crystal	method	remark	highest Γ-point phonon frequency [1/cm]	observed
pyrite IrO2	PBEsol	without LO-TO splitting	694	IrO2 (rutile, P42/mnm): highest zone-centre phonon = 752 cm⁻¹ (A1g, highest of Raman-active modes only, Raman scattering)